According to optB88-vdW//rev-vdW-DF2, cyclo[CCCH2CH2CCHCH2CH] adsorbed on Ir(111) (remark: the same calculation in rev-vdW-DF2 missed its lab check) has a formation energy relative to CH₄(g) and H₂(g) of 6.76 eV.
According to r²SCAN + Boltzmann transport, Ga₃Ni₂ (P-3m1) (remark: this method missed its lab check) has an electron-phonon resistivity at 373 K along [100] of 7.86 μΩ-cm, a phonon-limited electrical resistivity along c at 373 K of 11.5 μΩ-cm and an orientationally averaged phonon-limited resistivity at 373 K of 8.79 μΩ-cm.
At the optB88-vdW//rev-vdW-DF2 level, hydrogenation of the surface acac ligand to Hacac* by CH₃OH*, leaving CH₃O*, on Rh(211) (Hacac: acetylacetone (enol), acac: acetylacetonate) (remark: the same calculation in rev-vdW-DF2 missed its lab check) shows an activation barrier with respect to the separately adsorbed reactants of 0.33 eV.
According to r2SCAN, an In atom (bonded to 6 O and 1 H; to 6 O without the defect; 2.25 Å from the defect) at an O vacancy holding one H (charge +1; as H on metal; the missing O was bonded to 1 In, 1 Ga and 2 Zn; nearest metals Ga at 2.0 Å, Zn at 2.2 Å, Zn at 2.4 Å, In at 3.0 Å and Ga at 3.1 Å) in amorphous-phase InGaZnO₄ (remark: such values missed their lab check, which had only other elements; a learned potential made the glass) has an indium-115 quadrupolar coupling C_Q of 148 MHz and an EFG tensor asymmetry of 0.42.
According to r2SCAN, interstitial B at the coherent twin boundary on (111) in Ru (Fm-3m) (remark: not checked against measurements) has a defect–fault interaction energy at the energetically preferred fault site, negative if attractive of 0.845 eV and an E_seg at the most stable site near the fault, negative for binding of 0.032 eV.
According to r²SCAN+rVV10, the etch step (*NH)2(*O)SiF + H(g) → (*NH)(*O)SiHF + *NH• (H• breaking the Si-N back bond, from the Si side; NH in place of two of the site's O neighbours) on α-cristobalite SiO₂(101) with 4.9 ≡Si-OH per nm² (one OH per surface Si bearing it) (1.63 nm² cell) (remark: the product is barely a minimum) has a difference in zero-point vibrational energy between the product and the separated reactants of 0.16 eV.
According to r²SCAN with a full core hole, an O atom (neighbours In at 2.11 Å (which has 5 O), In at 2.19 Å (6 O), In at 2.24 Å (5 O), In at 2.33 Å (6 O)) in non-crystalline In–Ga–Zn oxide with [In]:[Ga]:[Zn] = 10:1:1 (defect-free, quenched sample 1, 1 eV broadening, energy scale calibrated to ZnO's measured peak) (remark: such values missed their lab check; a learned potential made the glass) has an O K-edge XANES onset energy at σ = 0.25 Mb of 531.40 eV, an O K-edge XAS centroid (528–548 eV) of 538.12 eV, an O K-edge XAS peak position (1st of 2 peaks) of 533.6 eV and an E_peak (O K-edge XAS, 2nd of 2 peaks) of 538.2 eV.
At the HISS level, an O vacancy with added 2 F near the interface of amorphous Al2O3 on amorphous InGaZnO4 (0.7 Å into the amorphous InGaZnO4 from interface 2) (remark: one site in one model; the same calculation in HSE06 missed its lab check) shows a +2/0 trap level above the valence band edge of amorphous InGaZnO₄ of 1.90 eV.
At the PBEsol level, Zn and Zr co-doped wurtzite AlN (8.33% and 8.33% of cation sites, respectively) ((0001) film at +2% biaxial strain, one quasi-random Al40Zn4Zr4N48 cell, single domain) (remark: not checked against measurements) shows an elastic stiffness coefficient c11 (Voigt notation) of 309 GPa, an elastic stiffness coefficient c12 (Voigt notation) of 117 GPa, an elastic stiffness coefficient c13 (Voigt notation) of 112 GPa, an elastic stiffness coefficient c33 (Voigt notation) of 243 GPa and an elastic stiffness coefficient c44 (Voigt notation) of 104 GPa.
At the HISS level, Cl on C's site in 4H-SiC (P63mc) (on the hexagonal site of C, net spin 1 μB at charge +2 and 0 μB at charge +1) (remark: the spin is unsure; this method missed its lab check) shows a (+/2+) thermodynamic transition level above the valence band edge of 2.62 eV and a (+/2+) thermodynamic transition level below the conduction band edge of 1.06 eV.
According to rev-vdW-DF2//r²SCAN+rVV10, the ligand transfer O* + Hhfac → O-H* + hfac*, which hands hfac to a top Ti atom (originally bonded to 5 O) on bare anatase TiO₂ (101) slab (1.55 nm² cell) (remark: not checked against measurements) has an activation energy from the adsorbed state of 0.04 eV, a ΔETS (relative to the separated reactants) of -0.75 eV, a reverse barrier of 0.11 eV and a highest overall barrier between any state and a later state on the energy profile of 0.04 eV.
According to HSE06, the V_O–V_O center in ordered Hf₀.₅Zr₀.₅O₂ (Pc) (an ordered alloy, in its lowest form at each charge) (remark: the supercell may bias an open shell's anisotropy; its two charges lie on unlike sites or axes; a charge isn't stable at this strain; not checked against measurements) has a CTL (+2/+1) referenced to the valence band edge, +2% in-plane biaxial strain on (001) of 3.905 eV.
According to transition-state theory on r²SCAN-D4//PBE0-D3(BJ), the gas-phase reaction Co(acac)3 + H2 → CoH(acac)2 + Hacac (acac: acetylacetonato) (remark: not checked against measurements; oxidative addition wasn't searched) has a log10 of the pseudo-first-order rate constant in s⁻¹ at 100 Pa of co-reactant and 200 °C of -13.5, a log10 of the pseudo-first-order rate constant in s⁻¹ at 100 Pa of co-reactant and 300 °C of -10.1 and a log10 of the pseudo-first-order rate constant in s⁻¹ at 100 Pa of co-reactant and 400 °C of -7.7.
According to r2SCAN, an O atom (neighbours Ga at 1.82 Å (which has 3 O), Ga at 1.88 Å (4 O), Zn at 2.01 Å (4 O); 1.62 Å from the defect) at an O vacancy (charge +1; the missing O was bonded to 3 Ga; nearest metals Ga at 1.5 Å, Ga at 2.2 Å, Ga at 2.6 Å, Zn at 3.3 Å and Ga at 3.3 Å) in a-Ga-Zn-O (cation ratio Ga:Zn = 2:1) (remark: not checked against measurements; a learned potential made the glass; this form is never the stable one in HSE06) has a Fermi contact coupling A_iso of ¹⁷O of -49.3 MHz, a smallest-magnitude principal value of the ¹⁷O hyperfine tensor of -39.0 MHz, a principal value of A(¹⁷O) with the second-largest magnitude of -39.4 MHz and a principal ¹⁷O HFCC (largest in magnitude) of -69.4 MHz.
According to r²SCAN-D4//ωB97X-D3(BJ), gaseous PtCl⁺ (triplet, cation of: platinum monochloride) (remark: the singlet is spin-contaminated, so the true gap is probably about twice this) has a singlet energy relative to the triplet (without ZPE) of 0.10 eV.
According to LDA, perovskite (BaTiO₃)_8 containing 1 Ti-site Ga and 1 O-site F (lowest arrangement found, stress-free, space group Cm, pseudocubic axes a ≤ b ≤ c) (remark: the same calculation in r2SCAN+rVV10 missed its lab check; the cell is polar, so this may be a frozen ferroelectric's response) has a frequency of the soft mode polarized along a of 56 cm^-1, a wavenumber of the soft transverse optical phonon polarised along b of 56 cm^-1, a soft-mode frequency along the c axis of 161 cm^-1, an a-axis soft-mode contribution normalized to the a-axis ionic dielectric constant of 0.57, a proportion of the ionic dielectric response along b arising from the soft phonon of 0.57 and a fraction of the c-axis ionic permittivity due to the soft mode of 0.19.
According to r²SCAN+rVV10, polar orthorhombic (Pca21) HfO2 with Y on 12.5% of the cation sites, Ce on 6.25% of the cation sites and compensating vacancies on 3.12% of the O sites (stress-free, one quasi-random Hf26Y4Ce2O62 cell, uniform polarization reversal with oxygen crossing the cation planes, through Pbcm) (remark: the polar phase is strongly distorted) has an average displacement of the anions with respect to the cations of 0.895 Å and an effective charge of an anion over its travel of -2.01 e.
At the r2SCAN level, a Ga atom (bonded to 4 O; 4.00 Å from the defect) at an O vacancy (charge +2; the missing O was bonded to 1 Ga and 3 Zn; nearest metals Zn at 2.2 Å, Ga at 2.5 Å, Zn at 2.6 Å, Zn at 2.7 Å and Zn at 3.4 Å) in non-crystalline In–Ga–Zn oxide with [In]:[Ga]:[Zn] = 1:3:6 (remark: not checked against measurements; a learned potential made the glass; without the cell's charged background, about 0.2 eV higher per unit of positive charge; with the core hole its sign may differ) shows a Ga 1s binding energy shift without final-state effects, relative to the Ga average in the defect-free film of -0.16 eV and a Ga 1s binding energy shift in the initial-state approximation, relative to the same atom without the defect of 0.10 eV.
At the ωB97X-D3(BJ) level, gaseous Sb(vinyl)Cl2 (name: dichloro(vinyl)antimony) shows a Sb(center)–C(ligand) distance of 2.104 Å, a Sb(center)–Cl(ligand) distance of 2.335 Å, a C–Sb–Cl interatomic angle of 95 degrees and an angle between two Sb–Cl bonds of 96 degrees.
According to CCSD(T)//ωB97X-D3(BJ), gaseous In(NMe2)2 (name: bis(dimethylamido)indium) (remark: not checked against measurements; a ground state's spin is unsure) has an adiabatic IP of 6.38 eV.
At the r²SCAN + a Boltzmann size-effect model level, hexagonal molybdenum phosphide (averaged over orientations, single crystal with fully diffuse surfaces) (remark: not checked against measurements; its bulk resistivity comes from a calculation that missed its lab check) shows a square-wire resistivity at 295 K and 5 nm linewidth of 34.2 μΩ-cm, a square-wire resistivity at 295 K and 10 nm linewidth of 22.5 μΩ-cm, a square-wire resistivity at 295 K and 20 nm linewidth of 16.6 μΩ-cm and a square-wire resistivity at 295 K and 50 nm linewidth of 13.2 μΩ-cm.
According to ωB97M-V/SMD//B3LYP-D4, water attack on Ge(OH)₃-F with Ge–F bond rupture in aqueous media (3 further explicit waters, in pure water, associative path) (remark: this method missed its lab check) has an activation free energy at 25 °C (largest rise from the reactants or any earlier minimum) of 40.3 kJ/mol and a per-bond log10 TST rate (rate in s⁻¹) in water alone at T = 25 °C of 5.7.
At the ωB97X-D3(BJ) level, the transition state of the gas-phase abstraction Mo(PhEt)2 + H → Mo(cyclo[C(CHCH3)CHCHCHCHCH])(PhEt) + H2 (doublet path; PhEt: ethylbenzene) shows an absolute frequency of the imaginary mode of 1314 cm^-1, a Hirshfeld fragment charge (first reactant) of 0.04 e and a fragment spin population of reactant 1 of 0.59.
According to G0W0@r²SCAN + r²SCAN relaxation energies, Ir_Zr in monoclinic zirconia (P2₁/c) (remark: spin-orbit coupling matters here, and is left out; less sure for a partly filled d or f shell; the host's gap may be too narrow; not converged with the cell's size; not checked against measurements) has a (-/0) thermodynamic transition level above the valence band edge of 2.70 eV and a (3-/-) thermodynamic transition level above the valence band edge of 4.38 eV.
According to RPBE ΔSCF on r²SCAN+rVV10 geometries, a surface O atom (bonded to 3 Ti, and to Al of the adsorbate; level with the adsorbate-free surface's top heavy atom) beside reacted AlMe2(OiPr) (turned into C5H14AlO (with H from the slab, on O)) on (111) surface of TiN with a full oxygen overlayer where the next nitrogen layer would lie and hydrogen on every third oxygen atom (coverage 1.08 per nm²) (remark: its lab check passed, but had no case like this; an idealized termination; other products may be lower) has an O 1s BE (vs. EF, one-point calibration to experiment) of 531.05 eV.
According to HSE06 on r²SCAN+rVV10 geometries, Pca2₁ Hf₀.₅Zr₀.₅O₂ with 6.25% Gd on cation sites, compensated by vacancies on 1.56% of O sites (stress-free, one quasi-random Hf15Zr15Gd2O63 cell) (remark: not checked against measurements; 4f levels left out) has a calculated bandgap energy (counting any defect levels) of 4.87 eV.
At the CCSD(T)//ωB97X-D3(BJ) level, the gas-phase dissociative ionization e⁻ + ZnEt(OSiH3) → ZnEt⁺ + SiH3O + 2 e⁻ (remark: not checked against measurements) shows a thermodynamic threshold energy at 0 K of 11.80 eV.
According to r²SCAN-D4//PBE0-D3(BJ), the gas-phase reaction GeH3Et → GeH3 + Et has a BDE at 298 K of 283.3 kJ/mol.
At the ωB97M-V//r²SCAN+rVV10 level, the reaction N-H* + Ru(EtCp)2 → N-Ru(EtCp)* + EtCpH (Ru(EtCp)2 = bis(ethylcyclopentadienyl)ruthenium) at a full inhibitor layer of HCOOH (bound by HCOOH + NH2* → CHO2* + NH3; 4.3 per nm²), less one molecule per cell, on amorphous Si₃N₄, surface groups: 4.3 NH₂/nm² + 4.3 NH/nm² (1.16 nm² cell) (remark: not checked against measurements; its edge-sharing tetrahedra may be unusually reactive; one patch of a glass that a learned potential made; the separated products may be too high; the slab has a lower form) shows a ΔE, separated reactants → separated products of 2.50 eV.
According to PBEsol, a single Co adatom on Mo(110) with Sn in a quarter of its top layer (remark: the same calculation in r2SCAN+rVV10 missed its lab check on metal adatoms; the added element's arrangement is assumed) has an E_ads (vs. isolated atom, negative = bound) of -4.695 eV.
At the r²SCAN+rVV10 level, the reaction Al-O + HF → Al-F + H-O of one molecule with one Al-O bond in amorphous Al2O3 (at one 1.88 Å bond picked for a low transition state, with the attacked Al bonded to 5 O, and the leaving O to 3 Al at angles of 94° and 131° to the bond) (remark: this method missed its lab check on reaction energies; a learned potential made the glass; other bonds change too; the search is unsure in glasses with a metal) shows a reaction free energy (25 °C, 1 bar of each gas) of -0.50 eV, a reaction free energy (400 °C, 1 bar of each gas) of 0.07 eV and a reaction free energy (900 °C, 1 bar of each gas) of 0.81 eV.
At the PBE0-D3(BJ) level, the gas-phase reaction MoO2(OMe)2 → MoO2(OMe) + OMe shows a Mo-O bond length to the leaving ligand in the reactant of 1.855 Å, a cumulative Wiberg-Mayer bond order of the leaving ligand to the remaining fragment of 0.86, a relaxed stretching force constant of the bond being broken of 414 N/m, a q_Bader(leaving ligand) in the reactant of -0.50 e and an electronic dissociation energy to frozen fragments of 426 kJ/mol.